O at the Ru(0001)/TiN(111) coincidence interface with Ti-terminated TiN, 1 solute per 1.01 nm², 16:13 surface unit cell match, twist angle 13.9°, TiN strain 0.3% and 0.3% by RPBE (remark: not checked against measurements; an idealized interface, with no sites tried inside the TiN) -> segregation energy from an interstitial site in bulk Ru (negative if bound) (most stable site) -3.43 eV
N in the Σ7 (0001) twist grain boundary of HCP Ru, areal solute density 1/1.33 nm⁻² by DFT-r2SCAN (remark: this method missed its lab check) -> segregation energy from an interstitial site in bulk Ru (negative if bound) (most stable site) -1.51 eV